Crystal, Space group, Case, Functional, Remark, Ionization potential [eV], experiment
rutile GeO₂, -, "(001) facet, film thickness 5.8 Å", HSE06@PBE, -, 9.5, -
WSSe, -, "neutral Se vacancy in a sheet, 36-atom cell", DFT-PBE, doubtful, 5.8, -
beta-CuCl, -, "(112̄0) facet, film thickness 3.7 Å", DFT-PBEsol, -, 4.9, -
orthorhombic LaTaO₄, -, "(010) facet, film thickness 15.0 Å", vdW-DF-C09, -, 6.1, -
AlN, -, "(10-10) film, about 14 Å thick, with In for the outermost Al", PBE+D3, -, 4.7, -
Al₅GaSe₃S₃, -, sheet, DFT-PBEsol, doubtful, 5.4, -
Li₃Bi, P6₃/mmc, "(0001) facet, film thickness 12.8 Å", DFT-PBE, -, 3.0, Li3Bi (Fm-3m): ionisation energy = 3.6 eV (photoemissive threshold)
InGa₅N₆, P31m, "(101̄0) facet, film thickness 14.6 Å", PW91, -, 6.1, -
GeSi₂N₄, P2₁/m, "(010) facet, film thickness 5.9 Å", DFT (LDA), -, 6.4, -
PdSeS, P2₁/c, "(010) facet, film thickness 8.5 Å", vdW-DF2, -, 5.0, -
Na₂S, Fm3̄m, "(110) facet, film thickness 20.3 Å", DFT-PBE, -, 4.6, -
beta-Ge₃N₄, -, "(0001) facet, film thickness 7.7 Å", revPBE+D3(BJ), -, 5.7, -
tetradymite-type Sb₂SeTe₂, -, "sheet, 3 ML", RPBE+D3(BJ), -, 4.6, -
monoclinic HfO₂, P2₁/c, "(010) facet, film thickness 5.2 Å", DFT-PBEsol, -, 3.9, -
Al₃PAsSb, P3m1, "(112̄0) facet, film thickness 8.2 Å", DFT-PBE, -, 5.1, -
NaCl-type AgI, -, "(110) facet, film thickness 6.3 Å", DFT (LDA), -, 5.1, -